DFT results

amorphous indium gallium zinc oxide with an atomic ratio of In:Ga:Zn = 4:2:3, In atom (bonded to 6 O; 3.61 Å from the defect) at an O vacancy holding one H (charge -1; as H on metal; the missing O was bonded to 2 In and 1 Ga; nearest metals In at 1.8 Å, In at 1.8 Å, Ga at 2.1 Å, In at 3.1 Å and Ga at 3.2 Å) by DFT-r2SCAN (remark: not checked against measurements; a learned potential made the glass; it may ionize in a larger cell; metals trap two of the electrons, and in HSE06 such forms are almost never as stable as charge +1; without the cell's charged background, about 0.2 eV higher per unit of positive charge; with the core hole its sign may differ) => initial-state In 1s binding-energy shift (relative to its element's mean in the defect-free film) 0.19 eV, initial-state In 1s binding-energy shift (relative to the same atom without the defect) 0.00 eV
amorphous indium gallium zinc oxide with an atomic ratio of In:Ga:Zn = 1:3:6, In atom (bonded to 5 O and 1 H; to 6 O without the defect; 2.30 Å from the defect) at an O vacancy holding one H (charge +1; as H on metal; the missing O was bonded to 3 In and 1 Zn; nearest metals In at 2.2 Å, In at 2.5 Å, Zn at 2.5 Å, In at 2.5 Å and In at 3.0 Å) by DFT-r2SCAN (remark: not checked against measurements; a learned potential made the glass; without the cell's charged background, about 0.2 eV higher per unit of positive charge; with the core hole its sign may differ) => initial-state In 1s binding-energy shift (relative to its element's mean in the defect-free film) 0.21 eV, initial-state In 1s binding-energy shift (relative to the same atom without the defect) 0.19 eV
amorphous indium gallium zinc oxide with an atomic ratio of In:Ga:Zn = 2:3:1, In atom (bonded to 6 O; to 5 O without the defect; 2.66 Å from the defect) at interstitial H (charge +1; as a hydroxyl; nearest metals Ga at 2.6 Å, In at 2.7 Å, In at 2.7 Å, Zn at 3.2 Å and Ga at 3.2 Å) by DFT-r2SCAN (remark: not checked against measurements; a learned potential made the glass; includes a lasting rearrangement of the glass; without the cell's charged background, about 0.2 eV higher per unit of positive charge; with the core hole its sign may differ) => initial-state In 1s binding-energy shift (relative to its element's mean in the defect-free film) 0.03 eV, initial-state In 1s binding-energy shift (relative to the same atom without the defect) 0.04 eV
amorphous In-Zn oxide (In:Zn = 1:1), In atom (bonded to 5 O; 3.02 Å from the defect) at interstitial H (charge -1; as a hydroxyl; nearest metals Zn at 2.3 Å, In at 2.5 Å, Zn at 2.5 Å, Zn at 2.7 Å and In at 3.0 Å) by DFT-r2SCAN (remark: not checked against measurements; a learned potential made the glass; it may ionize in a larger cell; metals trap two of the electrons, and in HSE06 such forms are almost never as stable as charge +1; includes a lasting rearrangement of the glass; without the cell's charged background, about 0.2 eV higher per unit of positive charge; with the core hole its sign may differ) => initial-state In 1s binding-energy shift (relative to its element's mean in the defect-free film) -0.21 eV, initial-state In 1s binding-energy shift (relative to the same atom without the defect) -0.20 eV
amorphous indium gallium zinc oxide with an atomic ratio of In:Ga:Zn = 10:1:1, In atom (bonded to 5 O and 1 H; to 6 O without the defect; 2.12 Å from the defect) at an O vacancy with one H 3.1 Å away (charge -1; as H on metal; the missing O was bonded to 4 In; the metals nearest to the vacant site are In at 1.7 Å, In at 1.9 Å, In at 2.2 Å, In at 3.1 Å and In at 3.7 Å) by DFT-r2SCAN (remark: not checked against measurements; a learned potential made the glass; it may ionize in a larger cell; metals trap two of the electrons, and in HSE06 such forms are almost never as stable as charge +1; without the cell's charged background, about 0.2 eV higher per unit of positive charge; with the core hole its sign may differ) => initial-state In 1s binding-energy shift (relative to its element's mean in the defect-free film) 0.27 eV, initial-state In 1s binding-energy shift (relative to the same atom without the defect) 0.41 eV
non-crystalline In-Ga oxide of metal composition In:Ga = 1:2, In atom (bonded to 5 O; 3.93 Å from the defect) at an O vacancy (charge +2; the missing O was bonded to 1 In and 2 Ga; nearest metals Ga at 2.1 Å, In at 2.1 Å, Ga at 2.2 Å, Ga at 2.6 Å and Ga at 3.4 Å) by DFT-r2SCAN (remark: not checked against measurements; a learned potential made the glass; without the cell's charged background, about 0.2 eV higher per unit of positive charge; with the core hole its sign may differ) => initial-state In 1s binding-energy shift (relative to its element's mean in the defect-free film) 0.49 eV
amorphous indium gallium zinc oxide with an atomic ratio of In:Ga:Zn = 3:1:1, In atom (bonded to 5 O; 3.18 Å from the defect) at an O vacancy with one H 3.9 Å away (charge +1; as H on metal; the missing O was bonded to 1 In and 3 Zn; the metals nearest to the vacant site are Zn at 2.0 Å, Zn at 2.1 Å, Zn at 2.4 Å, In at 2.5 Å and In at 3.0 Å) by DFT-r2SCAN (remark: not checked against measurements; a learned potential made the glass; without the cell's charged background, about 0.2 eV higher per unit of positive charge; with the core hole its sign may differ) => initial-state In 1s binding-energy shift (relative to its element's mean in the defect-free film) 0.15 eV, initial-state In 1s binding-energy shift (relative to the same atom without the defect) -0.01 eV
non-crystalline In-Ga oxide of metal composition In:Ga = 3:1, In atom (bonded to 5 O and 1 H; to 5 O without the defect; 2.18 Å from the defect) at an O vacancy with one H 2.3 Å away (charge -1; as H on metal; the missing O was bonded to 3 In; the metals nearest to the vacant site are In at 1.3 Å, In at 2.0 Å, In at 2.5 Å, In at 3.7 Å and In at 3.8 Å) by DFT-r2SCAN (remark: not checked against measurements; a learned potential made the glass; the structure isn't a minimum in HSE06; it may ionize in a larger cell; metals trap two of the electrons, and in HSE06 such forms are almost never as stable as charge +1; without the cell's charged background, about 0.2 eV higher per unit of positive charge; with the core hole its sign may differ) => initial-state In 1s binding-energy shift (relative to its element's mean in the defect-free film) -0.13 eV, initial-state In 1s binding-energy shift (relative to the same atom without the defect) -0.17 eV
amorphous indium gallium zinc oxide with an atomic ratio of In:Ga:Zn = 5:1:3, In atom (with a share of the trapped electrons; neighbours O at 2.09, 2.09, 2.29 and 2.30 Å; nearest metal In at 2.84 Å; 2.01 Å from the defect) at an O vacancy holding one H (charge -1; as H on metal; the missing O was bonded to 2 In and 2 Zn; nearest metals In at 1.6 Å, In at 2.0 Å, Zn at 2.1 Å, Zn at 3.2 Å and Zn at 3.5 Å) by DFT-r2SCAN (remark: not checked against measurements; a learned potential made the glass; metals trap two of the electrons, and in HSE06 such forms are almost never as stable as charge +1; without the cell's charged background, about 0.2 eV higher per unit of positive charge; with the core hole its sign may differ) => initial-state In 1s binding-energy shift (relative to its element's mean in the defect-free film) 0.01 eV, initial-state In 1s binding-energy shift (relative to the same atom without the defect) 0.34 eV
amorphous InGaZnO4, In atom (neighbours O at 2.10, 2.20, 2.23, 2.24 and 2.41 Å; H at 1.80 Å; nearest metal Zn at 3.09 Å; 1.8 Å from the defect) at an O vacancy with one H 3.4 Å away (charge -1; as H on metal; the missing O was bonded to 3 In and 1 Ga; the metals nearest to the vacant site are Ga at 1.5 Å, Zn at 1.9 Å, Ga at 2.2 Å, Zn at 3.2 Å and Ga at 3.3 Å) by DFT-r2SCAN (remark: not checked against measurements; a learned potential made the glass; metals trap two of the electrons, and in HSE06 such forms are almost never as stable as charge +1; without the cell's charged background, about 0.2 eV higher per unit of positive charge; with the core hole its sign may differ) => initial-state In 1s binding-energy shift (relative to its element's mean in the defect-free film) -0.07 eV, initial-state In 1s binding-energy shift (relative to the same atom without the defect) 0.16 eV
amorphous In-Ga oxide (In:Ga = 1:1), In atom (bonded to 6 O; 2.64 Å from the defect) at an O vacancy holding two H (charge +2; as one H on metal and a hydroxyl; the missing O was bonded to 2 In and 1 Ga; nearest metals Ga at 1.8 Å, In at 2.3 Å, In at 2.9 Å, In at 3.7 Å and Ga at 3.7 Å) by DFT-r2SCAN (remark: not checked against measurements; a learned potential made the glass; without the cell's charged background, about 0.2 eV higher per unit of positive charge; with the core hole its sign may differ) => initial-state In 1s binding-energy shift (relative to its element's mean in the defect-free film) 0.26 eV, initial-state In 1s binding-energy shift (relative to the same atom without the defect) 0.13 eV
non-crystalline In-Zn oxide of metal composition In:Zn = 1:5, In atom (bonded to 5 O; 3.62 Å from the defect) at interstitial H (charge -1; as H on metal; nearest metals Zn at 1.7 Å, Zn at 1.8 Å, Zn at 2.2 Å, Zn at 2.7 Å and Zn at 2.7 Å) by DFT-r2SCAN (remark: not checked against measurements; a learned potential made the glass; usually not the lowest form at this charge; without the cell's charged background, about 0.2 eV higher per unit of positive charge; with the core hole its sign may differ) => initial-state In 1s binding-energy shift (relative to its element's mean in the defect-free film) 0.16 eV, initial-state In 1s binding-energy shift (relative to the same atom without the defect) -0.05 eV
non-crystalline In-Zn oxide of metal composition In:Zn = 2:1, In atom (bonded to 5 O; to 6 O without the defect; 2.12 Å from the defect) at an O vacancy (charge 0; the missing O was bonded to 3 In and 1 Zn; nearest metals In at 1.6 Å, In at 2.1 Å, In at 2.4 Å, Zn at 2.7 Å and In at 3.7 Å) by DFT-r2SCAN (remark: not checked against measurements; a learned potential made the glass; it may ionize in a larger cell; with the core hole its sign may differ) => initial-state In 1s binding-energy shift (relative to its element's mean in the defect-free film) -0.03 eV, initial-state In 1s binding-energy shift (relative to the same atom without the defect) 0.38 eV
amorphous In-Ga-Zn oxide (In:Ga:Zn = 1:2:1), In atom (bonded to 6 O; 3.68 Å from the defect) at interstitial H (charge -1; as H on metal; nearest metals Ga at 1.5 Å, Ga at 2.6 Å, Ga at 2.8 Å, Ga at 3.4 Å and Zn at 3.4 Å) by DFT-r2SCAN (remark: not checked against measurements; a learned potential made the glass; usually not the lowest form at this charge; includes a lasting rearrangement of the glass; without the cell's charged background, about 0.2 eV higher per unit of positive charge; with the core hole its sign may differ) => initial-state In 1s binding-energy shift (relative to its element's mean in the defect-free film) -0.13 eV, initial-state In 1s binding-energy shift (relative to the same atom without the defect) -0.15 eV
non-crystalline In-Zn oxide of metal composition In:Zn = 1:2, In atom (neighbours O at 2.05, 2.13, 2.14, 2.17 and 2.26 Å; nearest metal Zn at 3.18 Å; 2.47 Å from the defect) at interstitial H (charge +1; as a hydroxyl; nearest metals In at 2.5 Å, In at 2.5 Å, In at 2.6 Å, In at 2.7 Å and In at 3.5 Å) by DFT-r2SCAN (remark: not checked against measurements; a learned potential made the glass; includes a lasting rearrangement of the glass; without the cell's charged background, about 0.2 eV higher per unit of positive charge; with the core hole its sign may differ) => initial-state In 1s binding-energy shift (relative to its element's mean in the defect-free film) 0.22 eV, initial-state In 1s binding-energy shift (relative to the same atom without the defect) 0.45 eV
amorphous In-Ga-Zn oxide (In:Ga:Zn = 5:1:6), In atom (bonded to 6 O; 3.94 Å from the defect) at an O vacancy with one H 2.0 Å away (charge -1; as H on metal; the missing O was bonded to 1 In, 1 Ga and 1 Zn; the metals nearest to the vacant site are Zn at 1.6 Å, Ga at 1.7 Å, In at 2.3 Å, Zn at 3.4 Å and In at 3.4 Å) by DFT-r2SCAN (remark: not checked against measurements; a learned potential made the glass; it may ionize in a larger cell; metals trap two of the electrons, and in HSE06 such forms are almost never as stable as charge +1; without the cell's charged background, about 0.2 eV higher per unit of positive charge; with the core hole its sign may differ) => initial-state In 1s binding-energy shift (relative to its element's mean in the defect-free film) 0.06 eV, initial-state In 1s binding-energy shift (relative to the same atom without the defect) -0.26 eV
non-crystalline In-Ga oxide of metal composition In:Ga = 2:1, In atom (bonded to 7 O; to 6 O without the defect; 2.94 Å from the defect) at interstitial H (charge -1; as a hydroxyl; nearest metals In at 2.6 Å, In at 2.6 Å, Ga at 2.8 Å, Ga at 2.9 Å and In at 2.9 Å) by DFT-r2SCAN (remark: not checked against measurements; a learned potential made the glass; it may ionize in a larger cell; metals trap two of the electrons, and in HSE06 such forms are almost never as stable as charge +1; includes a lasting rearrangement of the glass; without the cell's charged background, about 0.2 eV higher per unit of positive charge; with the core hole its sign may differ) => initial-state In 1s binding-energy shift (relative to its element's mean in the defect-free film) -0.07 eV, initial-state In 1s binding-energy shift (relative to the same atom without the defect) 0.25 eV
amorphous indium gallium zinc oxide with an atomic ratio of In:Ga:Zn = 3:2:1, In atom (bonded to 5 O; to 6 O without the defect; 2.21 Å from the defect) at an O vacancy (charge +2; the missing O was bonded to 1 In and 2 Ga; nearest metals In at 2.2 Å, Ga at 2.4 Å, Ga at 3.2 Å, In at 3.7 Å and Ga at 3.8 Å) by DFT-r2SCAN (remark: not checked against measurements; a learned potential made the glass; without the cell's charged background, about 0.2 eV higher per unit of positive charge; with the core hole its sign may differ) => initial-state In 1s binding-energy shift (relative to its element's mean in the defect-free film) 0.78 eV, initial-state In 1s binding-energy shift (relative to the same atom without the defect) 0.45 eV
non-crystalline In-Ga oxide of metal composition In:Ga = 1:5, In atom (bonded to 6 O; 3.70 Å from the defect) at an O vacancy holding one H (charge +1; as H on metal; the missing O was bonded to 1 In and 2 Ga; nearest metals Ga at 1.9 Å, Ga at 2.1 Å, In at 2.2 Å, Ga at 3.6 Å and Ga at 3.6 Å) by DFT-r2SCAN (remark: not checked against measurements; a learned potential made the glass; without the cell's charged background, about 0.2 eV higher per unit of positive charge; with the core hole its sign may differ) => initial-state In 1s binding-energy shift (relative to its element's mean in the defect-free film) -0.39 eV, initial-state In 1s binding-energy shift (relative to the same atom without the defect) 0.05 eV
non-crystalline In-Zn oxide of metal composition In:Zn = 5:1, In atom (bonded to 5 O; 3.71 Å from the defect) at an O vacancy holding one H (charge +1; as H on metal; the missing O was bonded to 3 In and 1 Zn; nearest metals In at 2.1 Å, In at 2.2 Å, In at 2.6 Å, Zn at 3.3 Å and In at 3.4 Å) by DFT-r2SCAN (remark: not checked against measurements; a learned potential made the glass; without the cell's charged background, about 0.2 eV higher per unit of positive charge; with the core hole its sign may differ) => initial-state In 1s binding-energy shift (relative to its element's mean in the defect-free film) -0.18 eV, initial-state In 1s binding-energy shift (relative to the same atom without the defect) -0.14 eV
amorphous indium gallium zinc oxide with an atomic ratio of In:Ga:Zn = 1:4:1, In atom (bonded to 5 O; 2.67 Å from the defect) at interstitial H (charge +1; as a hydroxyl; nearest metals Zn at 2.4 Å, Ga at 2.5 Å, Ga at 2.5 Å, In at 2.7 Å and In at 2.8 Å) by DFT-r2SCAN (remark: not checked against measurements; a learned potential made the glass; without the cell's charged background, about 0.2 eV higher per unit of positive charge; with the core hole its sign may differ) => initial-state In 1s binding-energy shift (relative to its element's mean in the defect-free film) 0.06 eV, initial-state In 1s binding-energy shift (relative to the same atom without the defect) 0.37 eV
amorphous indium gallium zinc oxide with an atomic ratio of In:Ga:Zn = 2:1:3, In atom (bonded to 6 O; 3.75 Å from the defect) at interstitial H (charge -1; as a hydroxyl; nearest metals Zn at 2.3 Å, Zn at 2.4 Å, Zn at 2.5 Å, Zn at 2.6 Å and In at 2.8 Å) by DFT-r2SCAN (remark: not checked against measurements; a learned potential made the glass; metals trap two of the electrons, and in HSE06 such forms are almost never as stable as charge +1; includes a lasting rearrangement of the glass; without the cell's charged background, about 0.2 eV higher per unit of positive charge; with the core hole its sign may differ) => initial-state In 1s binding-energy shift (relative to its element's mean in the defect-free film) -0.06 eV, initial-state In 1s binding-energy shift (relative to the same atom without the defect) 0.12 eV
non-crystalline In$_{2}$O$_{3}$, In atom (bonded to 5 O; 2.88 Å from the defect) at interstitial H (charge -1; as H on metal; nearest metals In at 1.9 Å, In at 2.7 Å, In at 2.9 Å, In at 3.1 Å and In at 3.2 Å) by DFT-r2SCAN (remark: not checked against measurements; a learned potential made the glass; usually not the lowest form at this charge; without the cell's charged background, about 0.2 eV higher per unit of positive charge; with the core hole its sign may differ) => initial-state In 1s binding-energy shift (relative to its element's mean in the defect-free film) -0.24 eV, initial-state In 1s binding-energy shift (relative to the same atom without the defect) 0.04 eV
amorphous indium gallium zinc oxide with an atomic ratio of In:Ga:Zn = 2:1:2, In atom (bonded to 6 O; 3.22 Å from the defect) at interstitial H (charge +1; as a hydroxyl; nearest metals Zn at 2.5 Å, Zn at 2.6 Å, In at 2.8 Å, In at 2.8 Å and In at 3.2 Å) by DFT-r2SCAN (remark: not checked against measurements; a learned potential made the glass; includes a lasting rearrangement of the glass; without the cell's charged background, about 0.2 eV higher per unit of positive charge; with the core hole its sign may differ) => initial-state In 1s binding-energy shift (relative to its element's mean in the defect-free film) -0.03 eV, initial-state In 1s binding-energy shift (relative to the same atom without the defect) -0.10 eV
amorphous indium gallium zinc oxide with an atomic ratio of In:Ga:Zn = 2:1:1, In atom (bonded to 5 O; to 6 O without the defect; 3.84 Å from the defect) at an O vacancy with one H 2.1 Å away (charge -1; as H on metal; the missing O was bonded to 2 In and 1 Ga; the metals nearest to the vacant site are Ga at 1.5 Å, In at 1.7 Å, In at 2.3 Å, Ga at 3.8 Å and In at 3.9 Å) by DFT-r2SCAN (remark: not checked against measurements; a learned potential made the glass; metals trap two of the electrons, and in HSE06 such forms are almost never as stable as charge +1; without the cell's charged background, about 0.2 eV higher per unit of positive charge; with the core hole its sign may differ) => initial-state In 1s binding-energy shift (relative to its element's mean in the defect-free film) -0.28 eV, initial-state In 1s binding-energy shift (relative to the same atom without the defect) 0.00 eV
amorphous indium gallium zinc oxide with an atomic ratio of In:Ga:Zn = 2:2:1, In atom (bonded to 5 O; 2.98 Å from the defect) at interstitial H (charge +1; as a hydroxyl; nearest metals In at 2.7 Å, Zn at 2.9 Å, In at 3.0 Å, Zn at 3.0 Å and In at 3.0 Å) by DFT-r2SCAN (remark: not checked against measurements; a learned potential made the glass; includes a lasting rearrangement of the glass; without the cell's charged background, about 0.2 eV higher per unit of positive charge; with the core hole its sign may differ) => initial-state In 1s binding-energy shift (relative to its element's mean in the defect-free film) -0.06 eV, initial-state In 1s binding-energy shift (relative to the same atom without the defect) -0.01 eV
amorphous In-Ga-Zn oxide (In:Ga:Zn = 4:1:1), In atom (bonded to 6 O; to 5 O without the defect; 2.52 Å from the defect) at interstitial H (charge +1; as a hydroxyl; nearest metals In at 2.5 Å, In at 2.5 Å, In at 2.8 Å, In at 3.0 Å and In at 3.3 Å) by DFT-r2SCAN (remark: not checked against measurements; a learned potential made the glass; without the cell's charged background, about 0.2 eV higher per unit of positive charge; with the core hole its sign may differ) => initial-state In 1s binding-energy shift (relative to its element's mean in the defect-free film) -0.06 eV, initial-state In 1s binding-energy shift (relative to the same atom without the defect) 0.35 eV